crystal; space group; method; magnetic moment [Bohr magnetons per atom]
FeNi2Pt; I4/mmm; r2SCAN meta-GGA; 1.26
monoclinic Li2 Pb1 Se4 U1; #10; r2SCAN meta-GGA; 0.00
rhombohedral Co1 Cr3 Na3 Se8; #166; r2SCAN meta-GGA; 0.55
MgCo2RhC; P4/mmm; r2SCAN meta-GGA; 0.00
rhombohedral P1 Te2 V2; #166; r2SCAN+rVV10; 0.00
orthorhombic Ni1 Rb1 S4 U2; #63; r2SCAN meta-GGA; 0.62
Mn2PdO6; P-31m; r2SCAN+U+rVV10; 0.00
orthorhombic Cs1 Ir1 O6 Ta1; #74; r2SCAN meta-GGA; 0.00
triclinic Cr2 K1 O8 Sn1; #1; r2SCAN+U; 0.00
rhombohedral O1 Y3; #167; r2SCAN meta-GGA; 0.00
trigonal Br6 Ni1 V1; #162; r2SCAN+U+rVV10; 0.38
Na3TiCl6; P21/c; r2SCAN+U; 0.10
rhombohedral Cr1 In1 Se2; #160; r2SCAN meta-GGA; 0.76
orthorhombic Cu1 Np1 S3 Sr1; #63; r2SCAN meta-GGA; 0.67
MnCr2Ti3(PO4)6; P1; r2SCAN+U; 0.00
CaGdPt2; P4/mmm; r2SCAN meta-GGA; 0.00
tetragonal In4 Sc3 Ti1; #123; r2SCAN meta-GGA; 0.07
monoclinic C10H10Br4Cl2CuN2; #15; r2SCAN+rVV10; 0.00
tetragonal O6 Ru1 Sr2 Zn1; #87; r2SCAN meta-GGA; 0.20
rhombohedral Ag1 Np3 S8 Tl4; #166; r2SCAN+rVV10; 0.62
monoclinic La1 Nb1 O6 V1; #5; r2SCAN+U; 0.11
tetragonal Ba1 O4 Pu1 Rb1; #107; r2SCAN meta-GGA; 0.00
tetragonal Ge4 La2 Mn1 Pt3; #115; r2SCAN meta-GGA; 0.00
monoclinic Ag2 F6 Mn1; #12; r2SCAN+U; 0.33